First-principles data

Co$_5$RuTa$_2$ (Cmmm, orthorhombic), Zr dopant on a Ta site, 1 in 8
functional: r²SCAN
unit-cell edge length a: 7.328 Å
b lattice parameter: 7.332 Å
c lattice constant: 3.660 Å
mean dopant–neighbour distance over the 12 closest atoms: 2.632 Å
relative change in volume per atom: 0.790 %

ZnGaInO$_4$ (R3m, rhombohedral), Nb dopant on an In site, 1 in 4
functional: r²SCAN
unit-cell edge length a: 3.320 Å
c lattice constant: 25.74 Å
mean dopant–neighbour distance over the 6 closest atoms: 2.116 Å
relative change in volume per atom: 0.486 %